DFT results

Compound  System  Theory  Remark  C 1s XPS chemical shift vs. C bonded to 3 H and one N in gas-phase BDMADMS [eV]  Initial-state C 1s binding-energy shift vs. C bound to 3 H and N in gas-phase bis(dimethylamino)dimethylsilane [eV]  ΔE_final(C 1s) (screening part of the BE shift, vs C bonded to 3 H and N in gas-phase SiMe2(NMe2)2) [eV]
α-cristobalite SiO2(101) with 4.9 Q³ silanols/nm²  C atom (in C4H12NO3Si; bonded to 2 H, O and N) of the adsorbed product of the step O-SiMe2(NMe2)* + O3 → O-SiMe2(NMeCH2-OOOH)* (earlier: SiMe2(NMe2)2 binds at O-H and loses NMe2 as HNMe2), coverage 0.61 × 10¹⁴ cm⁻²  r²SCAN ΔSCF on r²SCAN+rVV10 geometries  not checked against measurements; the product may have lower forms  2.33  3.07  -0.74